Calculated properties

WNbVTaO$_8$ in #44, (100) slab, slab thickness = 10.0 Å by WC => density of states within about 0.2 eV of the Fermi level 0.447 states/eV per atom
delta′-NbN in #194 by optB88-vdW => density of states within about 0.2 eV of the Fermi level 0.200 states/eV per atom, mean Fermi velocity 4.608 10⁵ m/s